Computed values

crystal; case; method; remark; ΔE of reaction, isolated reactants to isolated products [eV]
Si₂Ge≡Ge• centre near the SiO2/relaxed Si0.25Ge0.75(001) interface; 0.9 Å into the Si0.25Ge0.75 from interface 1, total charge 0, reaction: Ge• + HF → Ge-F + H; LC-ωPBE; "one path at one site in one model; an end point may not be fully relaxed; not checked against measurements"; 0.91
threefold-coordinated Si atom bonded to two Si and one O, close to the interface of HfO2/SiO2 on Si(001); 0.6 Å into the Si from interface 1, the upper (001) face of Si against SiO2, total charge 0, reaction: Si• + HCl → Si-Cl + H; HISS; "one path at one site in one model; not checked against measurements"; 0.61